Relaxed structures from a DFT study of Cu substituting for Al at the coincidence interface of NiAl(110) with N-terminated wurtzite AlN(000-1)

They can include metastable forms and reference structures, such as a clean host or a free molecule. Learned potentials proposed many of the starting structures, and made any amorphous part.

A periodic cell (Al97CuN44Ni54), relaxed in r2SCAN with the first 38 atoms held:
196
Lattice="0 8.0993 0 -11.4542 0 0 0.2327 -0.3445 24.4566" pbc="T T T"
N -10.831 3.317 20.547
N -6.683 7.758 20.545
N -9.78 0.406 20.621
N -1.451 1.138 20.65
N -4.585 1.871 20.622
N -7.696 2.583 20.568
N -2.509 4.079 20.589
N -5.62 4.825 20.615
N -8.712 5.543 20.612
N -0.382 6.274 20.596
N -3.549 7.023 20.559
Al -2.155 5.847 21.09
Al -3.206 0.655 21.216
Al -6.334 1.389 21.159
Al -9.443 2.183 21.192
Al -1.115 2.923 21.241
Al -10.458 5.036 21.162
Al -5.301 6.611 21.161
Al -0.059 -0.08 21.291
Al -4.247 3.633 21.283
Al -7.349 4.309 21.256
Al -8.4 7.311 21.261
Ni -6.362 7.704 23.45
Ni -9.267 3.592 23.529
Ni -3.523 7.71 23.565
Al -10.706 1.596 23.739
Al -7.821 1.606 23.709
Al -4.938 1.633 23.685
Al -2.098 1.623 23.724
Ni -6.432 3.643 23.675
Ni -0.684 3.629 23.657
Ni -3.584 3.658 23.727
Al -7.819 5.661 23.746
Ni -9.199 7.661 23.707
Ni -0.631 7.693 23.741
Al -10.674 5.668 23.791
Al -4.978 5.652 23.759
Al -2.094 5.662 23.805
Al -10.913 3.973 1.227
Al -8.072 3.973 1.229
Al -8.019 8.029 1.225
Al -5.208 8.042 1.182
Al -2.36 8.036 1.233
Ni -9.476 1.929 1.27
Ni -0.914 1.948 1.296
Ni -6.616 1.978 1.271
Ni -3.779 1.978 1.298
Al -5.207 3.986 1.27
Al -2.335 3.986 1.26
Ni -9.459 6.004 1.329
Ni -6.629 5.991 1.339
Ni -3.793 6.014 1.304
Ni -0.892 6.009 1.305
Al -10.906 8.026 1.268
Al -10.94 1.957 3.28
Al -8.053 1.954 3.275
Al -5.179 1.957 3.288
Al -2.343 1.957 3.302
Ni -9.498 3.978 3.258
Ni -6.619 3.985 3.312
Ni -3.756 3.983 3.326
Ni -0.915 3.976 3.285
Al -10.934 6 3.318
Al -8.057 6.005 3.33
Al -5.183 6.007 3.331
Al -2.335 6.005 3.323
Ni -9.486 8.03 3.29
Ni -6.604 8.032 3.255
Ni -3.771 8.032 3.254
Ni -0.924 8.03 3.271
Ni -9.52 1.947 5.247
Ni -6.591 1.954 5.248
Al -10.94 -0.069 5.289
Al -5.175 -0.076 5.319
Al -2.35 -0.069 5.329
Ni -3.745 1.967 5.334
Ni -0.939 1.956 5.314
Al -10.95 3.982 5.315
Al -8.077 3.981 5.296
Ni -9.527 6.009 5.348
Ni -6.608 5.977 5.342
Al -8.044 8.019 5.288
Al -5.18 3.981 5.351
Al -2.321 3.984 5.385
Ni -3.737 5.996 5.372
Ni -0.919 6.018 5.375
Al -8.05 1.95 7.184
Ni -9.519 -0.082 7.29
Ni -6.614 -0.096 7.315
Ni -0.851 -0.065 7.285
Al -10.956 1.985 7.295
Al -5.209 1.968 7.327
Ni -9.496 3.965 7.292
Ni -6.672 3.999 7.341
Al -8.081 6.009 7.33
Ni -3.779 -0.061 7.378
Al -2.34 1.918 7.441
Ni -3.764 3.989 7.429
Ni -0.909 3.971 7.447
Al -10.919 5.949 7.417
Al -5.194 6.006 7.382
Al -2.311 6.037 7.459
Ni -9.451 1.924 9.098
Ni -6.76 2.059 9.216
Al -10.882 -0.072 9.345
Cu -2.202 -0.09 9.326
Al -8.063 0.048 9.262
Al -5.263 -0.042 9.361
Ni -0.786 1.921 9.411
Ni -3.919 1.959 9.439
Ni -10.801 3.914 9.425
Al -2.359 3.936 9.433
Al -8.251 3.987 9.41
Al -5.314 4.031 9.376
Ni -9.454 6.108 9.432
Ni -6.725 6.084 9.39
Ni -0.79 5.914 9.51
Ni -3.773 6.017 9.47
Ni -3.691 -0.09 11.162
Al -10.331 2.175 11.216
Ni -0.67 -0.026 11.297
Al -5.742 1.925 11.29
Ni -0.928 3.588 11.287
Ni -3.988 3.82 11.313
Ni -6.833 4.353 11.279
Al -10.725 5.367 11.308
Al -8.086 6.49 11.319
Al -2.445 1.825 11.405
Al -2.243 5.951 11.394
Al -5.204 6.128 11.364
N -9.536 2.158 12.982
N -8.353 7.254 13.04
N -3.161 0.761 13.087
N -6.259 1.454 13.065
N -0.091 -0.042 13.174
N -1.16 2.925 13.202
N -7.367 4.376 13.185
N -10.489 5.172 13.18
N -5.276 6.568 13.212
N -4.223 3.663 13.272
N -2.16 5.884 13.278
Al -9.783 0.377 13.606
Al -7.737 2.611 13.579
Al -10.857 3.384 13.708
Al -3.53 7.091 13.736
Al -6.634 7.794 13.666
Al -1.4 1.144 13.78
Al -4.542 1.914 13.773
Al -2.502 4.12 13.78
Al -5.627 4.796 13.778
Al -8.727 5.534 13.777
Al -0.42 6.343 13.79
N -9.766 0.385 15.545
N -7.711 2.589 15.539
N -10.812 3.344 15.611
N -8.736 5.549 15.646
N -3.536 7.054 15.644
N -6.665 7.773 15.58
N -1.446 1.137 15.657
N -4.567 1.865 15.651
N -2.486 4.09 15.684
N -5.62 4.811 15.668
N -0.399 6.292 15.677
Al -0.049 -0.044 16.215
Al -3.19 0.696 16.248
Al -6.331 1.425 16.18
Al -9.436 2.136 16.165
Al -1.11 2.9 16.221
Al -4.236 3.634 16.229
Al -7.365 4.339 16.195
Al -10.478 5.098 16.226
Al -2.157 5.852 16.227
Al -5.29 6.582 16.193
Al -8.403 7.317 16.189
N -0.067 -0.02 18.119
N -3.196 0.721 18.138
N -6.326 1.445 18.085
N -9.444 2.163 18.073
N -1.118 2.911 18.114
N -4.25 3.652 18.124
N -7.369 4.374 18.1
N -10.477 5.117 18.12
N -2.157 5.869 18.131
N -5.296 6.6 18.096
N -8.418 7.332 18.09
Al -9.781 0.421 18.713
Al -1.446 1.163 18.733
Al -4.586 1.902 18.707
Al -7.707 2.621 18.671
Al -10.824 3.35 18.664
Al -2.503 4.097 18.69
Al -5.627 4.838 18.699
Al -8.727 5.572 18.699
Al -0.396 6.316 18.689
Al -3.55 7.056 18.668
Al -6.676 7.786 18.656

A periodic cell (Al97CuN44Ni54), relaxed in r2SCAN with the first 38 atoms held:
196
Lattice="0 8.0993 0 -11.4542 0 0 0.2327 -0.3445 24.4566" pbc="T T T"
N -10.831 3.317 20.547
N -6.683 7.758 20.545
N -9.78 0.406 20.621
N -1.451 1.138 20.65
N -4.585 1.871 20.622
N -7.696 2.583 20.568
N -2.509 4.079 20.589
N -5.62 4.825 20.615
N -8.712 5.543 20.612
N -0.382 6.274 20.596
N -3.549 7.023 20.559
Al -2.155 5.847 21.09
Al -3.206 0.655 21.216
Al -6.334 1.389 21.159
Al -9.443 2.183 21.192
Al -1.115 2.923 21.241
Al -10.458 5.036 21.162
Al -5.301 6.611 21.161
Al -0.059 -0.08 21.291
Al -4.247 3.633 21.283
Al -7.349 4.309 21.256
Al -8.4 7.311 21.261
Ni -6.362 7.704 23.45
Ni -9.267 3.592 23.529
Ni -3.523 7.71 23.565
Al -10.706 1.596 23.739
Al -7.821 1.606 23.709
Al -4.938 1.633 23.685
Al -2.098 1.623 23.724
Ni -6.432 3.643 23.675
Ni -0.684 3.629 23.657
Ni -3.584 3.658 23.727
Al -7.819 5.661 23.746
Ni -9.199 7.661 23.707
Ni -0.631 7.693 23.741
Al -10.674 5.668 23.791
Al -4.978 5.652 23.759
Al -2.094 5.662 23.805
Al -10.909 3.975 1.226
Al -8.071 3.975 1.23
Al -8.018 8.032 1.227
Al -5.204 8.044 1.185
Al -2.357 8.039 1.236
Ni -9.475 1.932 1.272
Ni -6.615 1.98 1.272
Ni -3.776 1.982 1.299
Ni -0.911 1.951 1.297
Al -5.206 3.988 1.269
Al -2.332 3.989 1.259
Ni -9.459 6.007 1.33
Ni -6.628 5.994 1.338
Ni -3.79 6.016 1.304
Ni -0.889 6.01 1.306
Al -10.906 8.028 1.271
Al -10.937 1.962 3.285
Al -8.051 1.959 3.277
Al -5.174 1.962 3.288
Al -2.338 1.964 3.305
Ni -9.497 3.984 3.262
Ni -6.616 3.99 3.31
Ni -3.751 3.989 3.32
Ni -0.908 3.983 3.279
Al -10.932 6.008 3.322
Al -8.054 6.012 3.329
Al -5.179 6.014 3.328
Al -2.33 6.012 3.323
Ni -9.487 8.035 3.295
Ni -6.6 8.038 3.256
Ni -3.764 8.038 3.261
Ni -0.92 8.037 3.281
Ni -6.582 1.957 5.247
Al -10.944 -0.061 5.306
Al -8.04 -0.071 5.291
Al -5.165 -0.066 5.32
Al -2.342 -0.059 5.341
Ni -9.52 1.951 5.252
Ni -3.737 1.978 5.34
Ni -0.936 1.966 5.322
Al -10.946 3.991 5.321
Al -8.069 3.989 5.291
Al -5.18 3.989 5.341
Ni -9.52 6.022 5.346
Ni -6.602 5.993 5.338
Al -2.313 3.994 5.378
Ni -3.733 6.003 5.366
Ni -0.915 6.028 5.378
Al -8.037 1.962 7.182
Ni -9.517 -0.067 7.293
Ni -6.596 -0.075 7.318
Ni -0.895 -0.058 7.346
Al -10.952 1.99 7.306
Al -5.195 1.975 7.332
Ni -9.474 3.975 7.282
Ni -6.664 4.015 7.336
Al -8.069 6.028 7.328
Ni -3.728 -0.044 7.404
Ni -3.808 4.003 7.379
Ni -0.864 3.989 7.435
Al -10.904 5.969 7.416
Al -5.187 6.032 7.378
Al -2.337 2.008 7.454
Al -2.314 5.977 7.456
Ni -9.428 1.942 9.096
Ni -6.744 2.079 9.217
Al -8.045 0.065 9.264
Al -2.228 -0.066 9.386
Al -10.837 -0.042 9.37
Al -5.253 -0.013 9.378
Ni -0.79 1.923 9.421
Ni -10.779 3.938 9.404
Al -8.237 4.009 9.402
Cu -2.393 3.973 9.406
Al -5.285 4.051 9.36
Ni -9.434 6.13 9.43
Ni -6.706 6.105 9.392
Ni -3.901 1.967 9.468
Ni -0.78 5.969 9.481
Ni -3.784 6.075 9.47
Ni -3.671 -0.059 11.209
Al -10.303 2.209 11.206
Ni -0.885 3.601 11.241
Ni -0.676 -0.069 11.291
Al -5.754 1.957 11.301
Ni -4.016 3.829 11.326
Ni -6.82 4.349 11.269
Al -10.733 5.394 11.297
Al -8.076 6.488 11.319
Al -2.252 5.843 11.371
Al -5.199 6.126 11.363
Al -2.444 1.916 11.467
N -9.539 2.156 12.98
N -8.356 7.25 13.039
N -3.163 0.757 13.102
N -6.265 1.453 13.068
N -0.096 -0.048 13.181
N -1.187 2.905 13.164
N -7.373 4.376 13.18
N -10.498 5.17 13.173
N -5.275 6.572 13.209
N -4.233 3.655 13.276
N -2.164 5.868 13.266
Al -9.789 0.373 13.601
Al -7.743 2.612 13.58
Al -10.875 3.38 13.685
Al -3.526 7.08 13.735
Al -6.639 7.793 13.666
Al -1.402 1.13 13.787
Al -4.551 1.906 13.782
Al -2.51 4.112 13.782
Al -5.634 4.797 13.774
Al -8.736 5.53 13.773
Al -0.426 6.337 13.785
N -9.769 0.383 15.542
N -7.716 2.588 15.539
N -10.824 3.34 15.595
N -8.741 5.545 15.643
N -3.536 7.048 15.643
N -6.668 7.77 15.58
N -1.449 1.135 15.66
N -4.572 1.861 15.657
N -2.489 4.083 15.682
N -5.624 4.81 15.665
N -0.405 6.287 15.674
Al -0.05 -0.049 16.212
Al -3.193 0.691 16.249
Al -6.338 1.422 16.181
Al -9.443 2.135 16.158
Al -1.113 2.896 16.224
Al -4.242 3.631 16.23
Al -7.369 4.338 16.194
Al -10.484 5.092 16.22
Al -2.159 5.847 16.228
Al -5.293 6.579 16.193
Al -8.407 7.314 16.188
N -0.068 -0.023 18.117
N -3.198 0.719 18.138
N -6.33 1.443 18.086
N -9.448 2.162 18.068
N -1.12 2.909 18.115
N -4.253 3.651 18.124
N -7.371 4.373 18.099
N -10.479 5.114 18.115
N -2.159 5.866 18.131
N -5.298 6.598 18.095
N -8.421 7.33 18.088
Al -9.783 0.42 18.712
Al -1.447 1.16 18.733
Al -4.588 1.9 18.707
Al -7.71 2.62 18.67
Al -10.826 3.349 18.665
Al -2.505 4.094 18.692
Al -5.629 4.837 18.7
Al -8.73 5.571 18.698
Al -0.397 6.314 18.688
Al -3.552 7.054 18.669
Al -6.678 7.784 18.656

A periodic cell (Al97CuN44Ni54), relaxed in r2SCAN with the first 38 atoms held:
196
Lattice="0 8.0993 0 -11.4542 0 0 0.2327 -0.3445 24.4566" pbc="T T T"
N -10.831 3.317 20.547
N -6.683 7.758 20.545
N -9.78 0.406 20.621
N -1.451 1.138 20.65
N -4.585 1.871 20.622
N -7.696 2.583 20.568
N -2.509 4.079 20.589
N -5.62 4.825 20.615
N -8.712 5.543 20.612
N -0.382 6.274 20.596
N -3.549 7.023 20.559
Al -2.155 5.847 21.09
Al -3.206 0.655 21.216
Al -6.334 1.389 21.159
Al -9.443 2.183 21.192
Al -1.115 2.923 21.241
Al -10.458 5.036 21.162
Al -5.301 6.611 21.161
Al -0.059 -0.08 21.291
Al -4.247 3.633 21.283
Al -7.349 4.309 21.256
Al -8.4 7.311 21.261
Ni -6.362 7.704 23.45
Ni -9.267 3.592 23.529
Ni -3.523 7.71 23.565
Al -10.706 1.596 23.739
Al -7.821 1.606 23.709
Al -4.938 1.633 23.685
Al -2.098 1.623 23.724
Ni -6.432 3.643 23.675
Ni -0.684 3.629 23.657
Ni -3.584 3.658 23.727
Al -7.819 5.661 23.746
Ni -9.199 7.661 23.707
Ni -0.631 7.693 23.741
Al -10.674 5.668 23.791
Al -4.978 5.652 23.759
Al -2.094 5.662 23.805
Al -10.908 3.976 1.227
Al -8.069 3.977 1.23
Al -8.018 8.032 1.228
Al -5.204 8.045 1.185
Al -2.356 8.04 1.236
Ni -9.473 1.933 1.27
Ni -6.616 1.981 1.272
Ni -3.776 1.983 1.298
Ni -0.909 1.952 1.296
Al -5.206 3.99 1.269
Al -2.331 3.99 1.259
Ni -9.456 6.008 1.331
Ni -6.627 5.995 1.339
Ni -3.79 6.019 1.306
Ni -0.888 6.012 1.308
Al -10.903 8.029 1.271
Al -10.931 1.965 3.282
Al -8.049 1.961 3.279
Al -5.177 1.965 3.285
Al -2.336 1.966 3.298
Ni -9.491 3.986 3.26
Ni -6.615 3.994 3.312
Ni -3.751 3.991 3.323
Ni -0.907 3.985 3.283
Al -10.927 6.01 3.322
Al -8.052 6.015 3.333
Al -5.18 6.017 3.33
Al -2.329 6.014 3.323
Ni -9.483 8.037 3.299
Ni -6.6 8.041 3.258
Ni -3.763 8.043 3.262
Ni -0.916 8.039 3.28
Al -10.942 -0.056 5.308
Al -8.035 -0.066 5.296
Al -5.164 -0.063 5.323
Al -2.339 -0.056 5.339
Ni -9.514 1.957 5.255
Ni -6.579 1.966 5.253
Ni -3.738 1.979 5.318
Ni -0.931 1.971 5.306
Al -10.942 3.997 5.317
Al -8.069 3.995 5.294
Al -5.172 3.994 5.349
Ni -6.596 5.995 5.345
Al -2.312 3.998 5.381
Ni -9.519 6.027 5.354
Ni -3.734 6.005 5.365
Ni -0.909 6.031 5.372
Al -8.034 1.97 7.19
Ni -9.514 -0.063 7.296
Ni -6.586 -0.074 7.326
Al -10.947 1.997 7.29
Al -5.194 1.984 7.323
Ni -9.481 3.986 7.287
Ni -6.658 4.022 7.332
Al -8.063 6.034 7.332
Ni -0.891 -0.051 7.357
Ni -3.73 -0.036 7.413
Al -2.327 1.976 7.418
Ni -3.762 4.006 7.427
Al -10.909 5.974 7.423
Al -5.175 6.033 7.389
Al -2.316 6.02 7.429
Ni -0.89 3.996 7.463
Ni -9.434 1.957 9.099
Ni -6.736 2.081 9.223
Al -8.042 0.075 9.265
Al -10.828 -0.041 9.373
Al -5.241 -0.021 9.394
Al -2.231 -0.007 9.44
Ni -3.943 1.997 9.41
Ni -0.711 1.956 9.399
Ni -10.769 3.982 9.43
Al -8.231 4.017 9.402
Al -5.314 4.068 9.371
Ni -9.429 6.138 9.427
Ni -6.703 6.117 9.401
Al -2.346 3.915 9.471
Ni -0.843 5.969 9.463
Ni -3.732 6.05 9.486
Al -10.25 2.267 11.217
Ni -3.697 -0.017 11.27
Cu -2.368 1.891 11.286
Al -5.741 1.961 11.314
Ni -0.849 3.641 11.305
Ni -4.019 3.881 11.316
Ni -6.833 4.367 11.278
Al -10.77 5.496 11.318
Al -8.077 6.503 11.326
Ni -0.61 7.834 11.307
Al -2.251 5.925 11.428
Al -5.18 6.137 11.377
N -9.528 2.166 12.987
N -8.356 7.258 13.042
N -6.27 1.453 13.07
N -0.101 -0.039 13.174
N -3.214 0.69 13.152
N -1.143 2.944 13.17
N -7.375 4.373 13.181
N -10.491 5.185 13.186
N -5.29 6.553 13.224
N -4.238 3.646 13.257
N -2.176 5.866 13.303
Al -9.794 0.38 13.603
Al -7.737 2.61 13.591
Al -1.453 1.155 13.702
Al -10.859 3.394 13.711
Al -6.637 7.792 13.673
Al -4.534 1.888 13.773
Al -2.507 4.093 13.77
Al -5.635 4.783 13.782
Al -8.733 5.536 13.778
Al -0.431 6.345 13.799
Al -3.548 7.06 13.784
N -9.772 0.386 15.541
N -7.716 2.587 15.546
N -1.455 1.137 15.621
N -10.815 3.344 15.613
N -8.739 5.548 15.649
N -6.67 7.77 15.587
N -4.576 1.863 15.657
N -2.493 4.076 15.679
N -5.628 4.804 15.672
N -0.407 6.289 15.684
N -3.546 7.033 15.681
Al -0.064 -0.038 16.197
Al -3.19 0.691 16.234
Al -6.334 1.423 16.183
Al -9.442 2.135 16.165
Al -1.115 2.887 16.209
Al -4.242 3.626 16.231
Al -7.371 4.337 16.199
Al -10.483 5.098 16.227
Al -2.16 5.837 16.233
Al -5.301 6.573 16.206
Al -8.41 7.317 16.189
N -0.072 -0.019 18.111
N -3.197 0.719 18.134
N -6.33 1.443 18.089
N -9.447 2.161 18.074
N -1.12 2.907 18.109
N -4.253 3.65 18.127
N -7.373 4.372 18.104
N -10.479 5.116 18.122
N -2.158 5.862 18.137
N -5.304 6.596 18.106
N -8.423 7.332 18.091
Al -9.788 0.419 18.709
Al -1.449 1.16 18.728
Al -4.586 1.898 18.703
Al -7.71 2.618 18.67
Al -10.828 3.348 18.661
Al -2.504 4.091 18.689
Al -5.63 4.834 18.701
Al -8.73 5.571 18.698
Al -0.399 6.316 18.684
Al -3.552 7.053 18.662
Al -6.681 7.784 18.657

A periodic cell (Al97CuN44Ni54), relaxed in r2SCAN with the first 38 atoms held:
196
Lattice="0 8.0993 0 -11.4542 0 0 0.2327 -0.3445 24.4566" pbc="T T T"
N -10.831 3.317 20.547
N -6.683 7.758 20.545
N -9.78 0.406 20.621
N -1.451 1.138 20.65
N -4.585 1.871 20.622
N -7.696 2.583 20.568
N -2.509 4.079 20.589
N -5.62 4.825 20.615
N -8.712 5.543 20.612
N -0.382 6.274 20.596
N -3.549 7.023 20.559
Al -2.155 5.847 21.09
Al -3.206 0.655 21.216
Al -6.334 1.389 21.159
Al -9.443 2.183 21.192
Al -1.115 2.923 21.241
Al -10.458 5.036 21.162
Al -5.301 6.611 21.161
Al -0.059 -0.08 21.291
Al -4.247 3.633 21.283
Al -7.349 4.309 21.256
Al -8.4 7.311 21.261
Ni -6.362 7.704 23.45
Ni -9.267 3.592 23.529
Ni -3.523 7.71 23.565
Al -10.706 1.596 23.739
Al -7.821 1.606 23.709
Al -4.938 1.633 23.685
Al -2.098 1.623 23.724
Ni -6.432 3.643 23.675
Ni -0.684 3.629 23.657
Ni -3.584 3.658 23.727
Al -7.819 5.661 23.746
Ni -9.199 7.661 23.707
Ni -0.631 7.693 23.741
Al -10.674 5.668 23.791
Al -4.978 5.652 23.759
Al -2.094 5.662 23.805
Al -10.914 3.976 1.224
Al -8.076 3.976 1.226
Al -8.025 8.033 1.226
Al -5.213 8.045 1.182
Al -2.364 8.04 1.234
Ni -9.479 1.932 1.269
Ni -6.623 1.98 1.27
Ni -3.786 1.981 1.299
Ni -0.917 1.953 1.294
Al -5.214 3.99 1.267
Al -2.341 3.989 1.257
Ni -9.462 6.009 1.327
Ni -6.636 5.995 1.335
Ni -3.798 6.018 1.303
Ni -0.895 6.012 1.304
Al -10.911 8.029 1.27
Al -10.943 1.964 3.278
Al -8.06 1.961 3.278
Al -5.196 1.966 3.287
Al -2.354 1.966 3.295
Ni -9.5 3.986 3.252
Ni -6.63 3.993 3.311
Ni -3.772 3.991 3.322
Ni -0.92 3.984 3.272
Al -10.939 6.01 3.315
Al -8.064 6.015 3.329
Al -5.198 6.018 3.324
Al -2.344 6.014 3.316
Ni -9.492 8.035 3.298
Ni -6.616 8.041 3.255
Ni -3.783 8.042 3.257
Ni -0.932 8.038 3.28
Al -10.958 -0.053 5.297
Al -8.054 -0.063 5.298
Al -5.189 -0.059 5.32
Al -2.365 -0.054 5.328
Ni -9.528 1.956 5.252
Ni -6.604 1.966 5.263
Ni -3.77 1.982 5.324
Ni -0.951 1.973 5.3
Al -10.955 3.999 5.3
Al -8.083 3.996 5.292
Ni -9.533 6.033 5.346
Ni -6.617 5.998 5.345
Ni -3.766 6.012 5.349
Al -5.201 3.996 5.351
Al -2.341 4.002 5.36
Ni -0.929 6.034 5.363
Al -8.072 1.973 7.2
Ni -9.55 -0.061 7.293
Ni -6.61 -0.067 7.326
Ni -0.909 -0.049 7.325
Al -10.987 2.01 7.285
Al -5.217 1.988 7.348
Ni -9.496 3.997 7.262
Al -8.091 6.038 7.333
Ni -3.766 -0.033 7.397
Al -2.357 1.976 7.399
Ni -6.688 4.021 7.352
Ni -3.793 4.007 7.416
Ni -0.931 4.007 7.391
Al -10.932 5.973 7.413
Al -5.203 6.031 7.389
Al -2.341 6.025 7.413
Ni -9.513 1.939 9.065
Ni -6.78 2.091 9.237
Al -8.078 0.086 9.259
Al -2.25 -0.061 9.376
Al -10.882 -0.013 9.388
Al -5.275 -0.015 9.387
Ni -0.841 1.941 9.39
Ni -10.844 3.948 9.355
Al -8.314 4.006 9.432
Al -5.328 4.048 9.38
Al -2.362 3.963 9.411
Ni -6.74 6.104 9.393
Ni -9.467 6.165 9.424
Ni -3.872 1.972 9.466
Ni -3.76 6.034 9.484
Ni -0.817 5.976 9.474
Ni -3.682 -0.055 11.205
Ni -0.894 3.623 11.215
Al -5.752 1.952 11.312
Cu -9.857 2.624 11.259
Ni -3.994 3.841 11.309
Ni -6.869 4.345 11.28
Al -10.705 5.366 11.291
Al -8.09 6.517 11.318
Ni -0.73 7.903 11.304
Al -2.237 5.888 11.41
Al -5.213 6.12 11.36
Al -2.417 1.896 11.52
N -8.341 7.25 13.04
N -3.144 0.756 13.108
N -6.236 1.454 13.083
N -9.448 2.181 13.132
N -1.179 2.888 13.118
N -0.079 -0.051 13.162
N -7.333 4.38 13.2
N -10.485 5.159 13.168
N -5.256 6.574 13.204
N -4.207 3.654 13.27
N -2.15 5.868 13.29
Al -9.768 0.404 13.579
Al -7.702 2.62 13.64
Al -10.835 3.346 13.662
Al -3.514 7.083 13.747
Al -6.626 7.794 13.67
Al -1.37 1.121 13.791
Al -4.531 1.908 13.791
Al -2.486 4.104 13.784
Al -5.604 4.802 13.783
Al -8.718 5.522 13.772
Al -0.398 6.336 13.787
N -9.758 0.375 15.546
N -7.676 2.593 15.585
N -10.825 3.343 15.595
N -8.727 5.541 15.644
N -6.654 7.77 15.585
N -1.432 1.135 15.66
N -4.553 1.862 15.664
N -2.473 4.079 15.682
N -5.601 4.815 15.672
N -0.39 6.288 15.676
N -3.524 7.052 15.651
Al -9.43 2.137 16.137
Al -0.031 -0.05 16.215
Al -6.317 1.419 16.198
Al -1.096 2.896 16.229
Al -4.225 3.632 16.236
Al -7.349 4.344 16.206
Al -10.473 5.088 16.216
Al -2.143 5.846 16.225
Al -5.279 6.583 16.2
Al -8.4 7.314 16.185
Al -3.175 0.693 16.253
N -0.062 -0.023 18.121
N -3.188 0.719 18.142
N -6.317 1.44 18.098
N -9.442 2.164 18.064
N -1.114 2.908 18.12
N -4.244 3.65 18.129
N -7.36 4.378 18.109
N -10.472 5.114 18.116
N -2.151 5.865 18.131
N -5.289 6.599 18.101
N -8.412 7.331 18.09
Al -9.775 0.422 18.706
Al -1.438 1.159 18.733
Al -4.579 1.899 18.709
Al -7.705 2.62 18.664
Al -10.817 3.348 18.661
Al -2.497 4.094 18.692
Al -5.621 4.838 18.702
Al -8.724 5.573 18.697
Al -0.389 6.313 18.686
Al -3.543 7.053 18.667
Al -6.672 7.782 18.658
